DFT results

With DFT (r2SCAN), we obtain for Pd2Ni2Ti2ZrAs4 (Pm, No. 6) a states at the Fermi level per eV per atom of its element (Zr 4d) of 0.19, a states at the Fermi level per eV per atom of its element (Ti 3d) of 0.36, a states at the Fermi level per eV per atom of its element (Ni 3d) of 0.16, a states at the Fermi level per eV per atom of its element (Pd 4d) of 0.067, a states at the Fermi level per eV per atom of its element (As 4s) of 0.004 and a states at the Fermi level per eV per atom of its element (As 4p) of 0.062.